Computed values

DFT-LDA run on wurtzite AlN with Lu on 8.33% of the cation sites, (0001) film at -2% biaxial strain, one quasi-random Al44Lu4N48 cell (remark: not checked against measurements) finished: static dielectric constant in the c-plane, strain-clamped = 8.27, static k value along c at fixed strain = 9.79
DFT (PBEsol) run on wurtzite AlN with Ga on 66.7% of the cation sites, stress-free, one quasi-random Ga32Al16N48 cell finished: static dielectric constant in the c-plane, strain-clamped = 9.43, static k value along c at fixed strain = 10.58
r2SCAN meta-GGA run on hexagonal wurtzite AlN with 4.17% anion-site P doping, Al48P2N46 supercell, cell shape and volume relaxed to zero stress finished: static dielectric constant in the c-plane, strain-clamped = 8.11, static k value along c at fixed strain = 9.90
r2SCAN meta-GGA run on wz-AlN with a cation-site In concentration of 25%, no applied stress, one SQS realization with cell contents Al36In12N48 finished: static dielectric constant in the c-plane, strain-clamped = 8.78, static k value along c at fixed strain = 10.20
r2SCAN+rVV10 run on wurtzite Zn0.67Mg0.33O with Se on 2.08% of the anion sites, stress-free, one quasi-random Zn32Mg16O47Se cell (remark: not checked against measurements) finished: static dielectric constant in the c-plane, strain-clamped = 7.43, static k value along c at fixed strain = 8.49
DFT-LDA run on wz-GaN with a cation-site Gd concentration of 33.3%, no applied stress, one SQS realization with cell contents Ga32Gd16N48 (remark: not checked against measurements) finished: static dielectric constant in the c-plane, strain-clamped = 12.24, static k value along c at fixed strain = 15.30
r2SCAN+rVV10 run on wz-Ga0.75Sc0.25N with a cation-site Al concentration of 8.33%, no applied stress, one SQS realization with cell contents Ga32Sc12Al4N48 (remark: not checked against measurements) finished: static dielectric constant in the c-plane, strain-clamped = 10.23, static k value along c at fixed strain = 12.44
DFT-LDA run on wz-GaN:Mg,Si with 12.5% Mg and 12.5% Si as percentages of all cation sites, no applied stress, one SQS realization with cell contents Ga36Mg6Si6N48 (remark: not checked against measurements) finished: static dielectric constant in the c-plane, strain-clamped = 9.80, static k value along c at fixed strain = 10.78